DFT results

formula & space group & functional & mixing enthalpy (reference states: Ag and Pd, both in space group Fm-3m) [meV/atom] \\
\hline
Ag3Pd & Pm-3m, cubic & EAM (force field) & 60.54 \\